EV93 run on PbPdF6 in R-3m, rhombohedral, point defect H_{i}^0, calculated in a cell of 32 atoms finished: M_tot per cell = 0.999 μB, highest spin moment of any atom = 0.638 μB
PBEsol run on stannite Cu2CdGeSe4 in I-42m, Rh substituting for Cd, 1 in 5 (remark: doubtful: the moment doesn't fit the electron count, so bands are partly filled on this k-mesh) finished: M_tot per cell = 0.628 μB, highest spin moment of any atom = 0.196 μB
r2SCAN+rVV10 run on AgNCO in R-3, rhombohedral, point defect Cd_{Ag}, dopant: Cd, 8.33% finished: M_tot per cell = 1 μB, highest spin moment of any atom = 0.166 μB
PBEsol run on Al8AgWTi2 in P4mm, tetragonal, point defect Cd_{Al} (next to 8 Al and 4 W), 1 of 16 replaced (remark: doubtful: two programs disagree under PBEsol) finished: M_tot per cell = 0.000 μB
r2SCAN run on zinc(II) selenide (ZnSe), point defect Ni_{Zn}, dopant: Ni, 12.5% finished: M_tot per cell = 2 μB, highest spin moment of any atom = 1.315 μB
r2SCAN+rVV10 run on Rb2AsP2 in Fmmm, orthorhombic, point defect Sn_{As}, 1 of 6 replaced (remark: doubtful: the moment doesn't fit the electron count, so bands are partly filled on this k-mesh) finished: M_tot per cell = 0.704 μB, highest spin moment of any atom = 0.097 μB
vdW-DF-cx run on TaK3SeTe3 in R3m, rhombohedral, point defect Te_{Ta}^0, calculated in a cell of 32 atoms (remark: doubtful: the moment doesn't fit the electron count, so bands are partly filled on this k-mesh) finished: M_tot per cell = 0.748 μB, highest spin moment of any atom = 0.100 μB
HSE06 run on geikielite (MgTiO3) in R-3, Fe substituting for Ti, 1 in 8 (remark: doubtful: the run may have ended in a false, metastable or unconverged electronic or spin state) finished: M_tot per cell = 2 μB, highest spin moment of any atom = 2.097 μB
PBEsol run on scheelite-type calcium tungsten oxide, point defect Bi_{Ca}, dopant: Bi, 25% finished: M_tot per cell = 1 μB, highest spin moment of any atom = 0.164 μB
PBEsol+SOC run on ZrBa2GeO6 in Fm-3m, cubic, point defect V_{Zr}^0, calculated in a cell of 40 atoms (remark: doubtful: the moment doesn't fit the electron count, so bands are partly filled on this k-mesh) finished: M_tot per cell = 3.332 μB, highest spin moment of any atom = 0.263 μB, magnitude of the largest atomic orbital magnetic moment = 0.009 μB
r2SCAN run on Zn2AcPN4 in I-42m, tetragonal, point defect V_{Zn}^0, calculated in a cell of 32 atoms (remark: doubtful: the moment doesn't fit the electron count, so bands are partly filled on this k-mesh) finished: M_tot per cell = 0.868 μB, highest spin moment of any atom = 0.050 μB
rVV10 run on AlSCl in P21/m, monoclinic, point defect Cl_{i}^0, calculated in a cell of 48 atoms (remark: doubtful: the cell isn't fully relaxed) finished: M_tot per cell = 0.042 μB, highest spin moment of any atom = 0.007 μB
r2SCAN+rVV10 run on HfMnAs2O8 in I-4m2, tetragonal, point defect Cl_{O} (2-fold site), 1 of 24 replaced (remark: not the ground state) finished: M_tot per cell = 14 μB, highest spin moment of any atom = 4.398 μB
r2SCAN run on cubic dicalcium stannide, point defect P_{Sn}, 1 of 8 replaced (remark: doubtful: the moment doesn't fit the electron count, so bands are partly filled on this k-mesh) finished: M_tot per cell = 0.778 μB, highest spin moment of any atom = 0.020 μB
r2SCAN run on zinc aluminate spinel in Fd-3m, cubic, point defect P_{Zn}, 1 of 8 replaced finished: M_tot per cell = 1 μB, highest spin moment of any atom = 0.253 μB
TASK run on ScGa5N6 in P3m1, C substituting for N (site 2 of 6), 1 in 18 finished: M_tot per cell = 1 μB, highest spin moment of any atom = 0.405 μB
r2SCAN run on CdZn4O5 in I-4m2, Cu substituting for Zn (site 1 of 2), 1 in 20 finished: M_tot per cell = 1 μB, highest spin moment of any atom = 0.660 μB
r2SCAN+rVV10 run on BaSi4O9 in P-6c2, hexagonal, point defect Mn_{Si} (6-fold site), 1 of 8 replaced finished: M_tot per cell = 3 μB, highest spin moment of any atom = 2.608 μB
mTASK run on α-zinc orthovanadate, point defect Co_{Zn} (site 1 of 2), 1 of 6 replaced finished: M_tot per cell = 3 μB, highest spin moment of any atom = 2.793 μB
r2SCAN+rVV10 run on zinc telluride (ZnTe), point defect Sc_{Zn}, 1 of 16 replaced (remark: doubtful: the moment doesn't fit the electron count, so bands are partly filled on this k-mesh) finished: M_tot per cell = 0.775 μB, highest spin moment of any atom = 0.464 μB
MS-PBEl run on YCs3F6 in P-1, triclinic, point defect Se_{F} (site 1 of 3), 1 of 18 replaced finished: M_tot per cell = 0.999 μB, highest spin moment of any atom = 0.525 μB
DD-r2SCANH run on orthorhombic perovskite strontium hafnate in Pnma, orthorhombic, point defect K_{Sr}, 1 of 8 replaced finished: M_tot per cell = 1 μB, highest spin moment of any atom = 0.126 μB
r2SCAN+D3(BJ) run on InAl3P2As2 in Cm, O substituting for P (next to 3 Al and 1 In), 1 in 8 finished: M_tot per cell = 1 μB, highest spin moment of any atom = 0.168 μB
HISS run on Bi2Sb4SeTe8, point defect Se_{Sb}^0 (site 3 of 4) in a sheet, calculated in a cell of 30 atoms (remark: doubtful) finished: M_tot per cell = 1 μB
HISS run on NbAu2 in P6/mmm, Ti substituting for Au, 1 in 18 (remark: doubtful) finished: M_tot per cell = 3.951 μB
r2SCAN run on Ca2SnGeTe4 in P2/m, Sb substituting for Sn, 1 in 4 finished: M_tot per cell = 1 μB, highest spin moment of any atom = 0.434 μB
r2SCAN+rVV10 run on AlNiCoRh in I-4m2, tetragonal, point defect Ni_{Al}^0, calculated in a cell of 32 atoms (remark: doubtful) finished: M_tot per cell = 24.08 μB
r2SCAN run on ordered In0.375Ga0.375Al0.25P in P-4, tetragonal, point defect P_{Ga}^0 (site 2 of 2), calculated in a cell of 32 atoms (remark: doubtful) finished: M_tot per cell = 0.222 μB, highest spin moment of any atom = 0.032 μB
rev-vdW-DF2 run on 1T-SnSe2 in P-3m1, V substituting for Sn, 25% V (remark: doubtful: the moment doesn't fit the electron count, so bands are partly filled on this k-mesh) finished: M_tot per cell = 0.861 μB, highest spin moment of any atom = 0.812 μB
TASK run on MnBi2ZnO6 in R3, rhombohedral, point defect V_{Bi}^0 (site 2 of 2), calculated in a cell of 30 atoms finished: M_tot per cell = 6.005 μB, highest spin moment of any atom = 3.117 μB
PBEsol run on SnCdSiO5 in C2/c, monoclinic, point defect In_{Si}, 1 of 4 replaced finished: M_tot per cell = 1 μB, highest spin moment of any atom = 0.226 μB
r2SCAN run on NiUO4 in Imma, orthorhombic, point defect V_{O}^0 (next to 1 Ni and 2 U), calculated in a cell of 24 atoms finished: M_tot per cell = 8.001 μB, highest spin moment of any atom = 1.646 μB